Computed values

* rhombohedral ordered Cd0.5Hg0.25Mg0.25S (R3m): HSE06 hybrid DFT computed band-gap energy 1.76 eV
* orthorhombic Rb2LiBi intermetallic (Cmcm), under biaxial strain of -2% in the (001) plane: DSH computed band-gap energy 1.27 eV